Calculated properties

With HISS, we obtain for Sc3As2(010) surface (Pnma) (3.9 Å film) a near-Fermi-level density of states (DOS, window half-width ≈ 0.2 eV) of 0.897 states/eV per atom.
With PBEsol, we obtain for a Si-for-N substitution in Zr2N2Se (P63/mmc) (1 in 16) a substitution energy E_sub of 6.08 eV.
Calculations on a neutral missing Nb atom (site 2 of 5) in TaNb14Rh (P4/mmm) (32-atom cell) with r²SCAN yield a near-Fermi-level density of states (DOS, window half-width ≈ 0.4 eV) of 0.997 states/eV per atom.
With mBEEF, we obtain for Fr2Zn2Te3(010) surface (C2/m) (4.5 Å film) (remark: doubtful: it includes the strain energy of another functional's geometry) a surface energy per unit area of 0.11 J/m².
Calculations on Ni substituting for Rh in Hf3FeRh2 (P4/mmm) (1 in 8) with PBEsol yield a substitution energy E_sub of 0.86 eV.
With PET-OMat-S (machine-learned potential), we obtain for CrAl8(001) surface (I4/mmm) (5.9 Å film) a surface energy per unit area of 1.13 J/m².
With r²SCAN, we obtain for a (11-20) thin film of MnCuGa (about 8 Å thick, with Li for the outermost Cu) a net magnetization of 1.21 μ_B/atom.
Calculations on SnGe8C (Cm) with AM05 yield a near-Fermi-level density of states (DOS, window half-width ≈ 0.4 eV) of 0.129 states/eV per atom.